Computed values

formula; case; functional; remark; ¹⁷O isotropic hyperfine coupling constant [MHz]; ¹⁷O hyperfine tensor eigenvalue closest to zero [MHz]; principal ¹⁷O HFCC (middle in magnitude) [MHz]; ¹⁷O hyperfine principal value (largest in magnitude) [MHz]
a-InGaZnO4 at a low density of 5.53 g/cm³; "O atom (neighbours Ga at 1.80 Å (which has 3 O), Zn at 1.98 Å (4 O), In at 2.20 Å (4 O); 2.89 Å from the defect) at an O vacancy holding one H (charge 0; as H on metal; the missing O was bonded to 1 In, 2 Ga and 1 Zn; nearest metals Ga at 1.8 Å, In at 2.5 Å, Ga at 2.6 Å, Zn at 2.6 Å and Zn at 3.3 Å)"; LAK on r²SCAN geometries; "not checked against measurements; a learned potential made the glass; it may ionize in a larger cell; this form is never the stable one in HSE06"; -44.5; -35.3; -35.4; -62.9